First-principles data

Compound, Symmetry, System, Method, Remark, Result, lab value
Pd₃PtTe₄, -, "(10-10) slab, thickness of about 7 Å, with substitution of the outermost Te by Se", r2SCAN+D3(BJ)-ATM, -, density of states within about 0.2 eV of the Fermi energy 0.634 states/eV per atom, -
(11-20) trigonal ordered In₀.₅Al₀.₅N surface, P3m1, 5.0 Å thick film, revPBE+D3(BJ), doubtful: it includes the strain energy of another functional's geometry, surface energy σ 1.9 J/m^2, -
tetragonal K₂TaNbO₆, P4/mmm, -, HSE06@PBE, -, calculated band gap E_g 3.6 eV, KTa0.5Nb0.5O3 (alloy): band gap = 3.6 eV
MgAu2TiGe2, R3m, "(11-20) surface, 4.3 Å film", PBE, -, E_vac − E_CBM 4.2 eV, -
monoclinic Mg₅HgSTe₃Se₂, Cm, -, PBE, -, average electron effective mass 0.17 m0, -
2H-CuInO₂, P6₃/mmc, "neutral indium vacancy defect, supercell size: 32 atoms", WC, -, net spin magnetisation per cell 2.999 μB; largest single-site spin moment (m_max) 0.217 μB, -
(010) monoclinic La₂NiSnO₆ surface, P2₁/c, 11.6 Å thick film, PBE, -, mean NN distance 2.118 Å; film thickness (nucleus to nucleus) 10.70 Å; separation of the closest pair of atoms 1.980 Å, -
cubic IrSi₂, Fm-3m, "neutral native iridium interstitial, supercell of 48 atoms, under silicon-rich conditions", PET-OMat-S (machine-learned potential), -, formation energy 1.7 eV, -